{"formula": "substitutional Cl (for Sc) at the Al3Sc(111)/Si-terminated cubic SiC(111) (3C) coincidence interface", "case": "ground-state solute site, one solute per 1.16 nm² of interface, lattice-matched at 4:13 surface cells with a 13.9° twist, SiC strained by 4.1% and 4.1%", "xc": "r2SCAN", "remark": "an idealized interface, with no sites tried inside the SiC", "shortest Cl-Si distance from the solute [Å]": 2.10, "shortest Cl-Al distance from the solute [Å]": 2.89, "Q_Bader(Cl solute) [e]": -0.97, "on-site moment of the Cl solute by Hirshfeld population analysis [μB]": 0.00, "Voronoi volume of the Cl solute [Å3]": 18.8}